Simulation summary

Sr6Mg3Zn in P2_1/m; r2SCAN meta-GGA; field gradient Vzz (Zn): -1.51 ×10²¹ V/m²; field gradient's asymmetry (Zn): 0.56; quadrupole coupling size (Zn): 4.46 MHz; highest NQR line (Zn): 1.27 MHz
NbV6Mo12 in P-1; r2SCAN meta-GGA; field gradient Vzz (Nb): -0.97 ×10²¹ V/m²; field gradient's asymmetry (Nb): 0.31; quadrupole coupling size (Nb): 7.52 MHz; highest NQR line (Nb): 1.24 MHz
Ca2Pd21Si6 in Fm-3m; r2SCAN meta-GGA; volume: 15 Å³/atom
Ca2AgTeO6 in P1; r2SCAN meta-GGA; gap slope with pressure: 4.5 meV/GPa; computed gap slope with log volume: -0.41 eV; computed least direct gap slope with log volume: -0.78 eV; log moment slope with log volume: 0.22; hydrostatic bulk modulus: 91.6 GPa
Y6CuZn5 in Cmmm; r2SCAN meta-GGA; mean Bader charge (Y): 1.50 e; mean Bader charge (Cu): -1.60 e; mean Bader charge (Zn): -1.48 e
Y3Mg3Rh2Pt in P-62m; r2SCAN meta-GGA; energy of formation: -0.8 eV/atom
Na2Al2ZrS6 in C2/m; r2SCAN meta-GGA; electron density of states mass: 5.4 m_e; effective density of conduction states at 300 K: 3.2e+20 per cm³; distance to the next conduction band: 0.13 eV; hole mass: 0.78 m_e; hole density of states mass: 1.7 m_e; effective density of valence states at 300 K: 5.5e+19 per cm³
Ba3AlSb3 in Cmce; r²SCAN+rVV10 shifted to the HSE06 gap; refractive index at long wavelengths: 3.08; electronic permittivity: 9.51; refractive index at 589 nm: 3.53; birefringence at long wavelengths: 0.142; birefringence at 589 nm: 0.033; onset of direct absorption at 1 per μm: 1.20 eV
CdNiIO6 in P-31c; r2SCAN meta-GGA; electrons per atom (filled shells, Cd 4d): 9.9; band centre from the valence band top (filled shells, Cd 4d): -6.93 eV; electrons per atom (filled shells, Ni 3d): 8.1; band centre from the valence band top (filled shells, Ni 3d): -2.62 eV; electrons per atom (filled shells, I 5p): 1.4; band centre from the valence band top (filled shells, I 5p): -7.19 eV
C8H7CuO2S in Pc; r²SCAN+rVV10; hole density of states mass: 1.4 m_e; effective density of valence states at 300 K: 4e+19 per cm³; distance to the next valence band: 1.06 eV
C6H6Br2 in P3221; r²SCAN+rVV10 shifted to the HSE06 gap; refractive index at long wavelengths: 1.98; electronic permittivity: 3.91; refractive index at 589 nm: 2.14; birefringence at long wavelengths: 0.524; birefringence at 589 nm: 0.814; onset of direct absorption at 1 per μm: 3.02 eV
Y2Si in Cmcm; r2SCAN meta-GGA (remark: metallic, and in good metals electrons carry most of the heat); bulk over shear modulus: 1.65; longitudinal sound speed: 5.13 km/s; transverse sound speed: 2.97 km/s; mean sound speed: 3.30 km/s; Debye temperature: 331 K; minimum lattice thermal conductivity: 0.70 W/(m K)
SiTe in P-3m1; r²SCAN+rVV10; colour CIELAB (L*): 81; colour CIELAB (a*): -4; colour CIELAB (b*): 10; colour CIELAB (C*): 11
Tl2Cu3CrF12 in C2/m; r²SCAN+U; volume: 15 Å³/atom
SrCaLa2Se4 in P2/m; r²SCAN+rVV10; computed band gap: 0.0 eV
C11H9N3 in P-1; r²SCAN+rVV10; mean Bader charge (C): 0.29 e; mean Bader charge (H): 0.07 e; mean Bader charge (N): -1.29 e